DFT results

| compound | space group | method | result |
|---|---|---|---|
| LuAlWO6 | P312, no. 149 | HSE06 | computed energy band gap 4.59 eV |
| MnOs3 | P-6m2 | r2SCAN | formation enthalpy -0.01 eV atom⁻¹ |